Calculated properties

| Crystal | Symmetry | Case | Theory | Remark | Surface energy γ [J m⁻²] |
|---|---|---|---|---|---|
| orthorhombic RhCoCuAl3 | Amm2 | (010) surface plane, t_film = 4.1 Å | HSE06 hybrid DFT | doubtful: it includes the strain energy of another functional's geometry | 1.73 |
| cubic MnRhPtAl | F-43m | (110) surface plane, t_film = 8.6 Å | WC | doubtful: it includes the strain energy of another functional's geometry | 1.78 |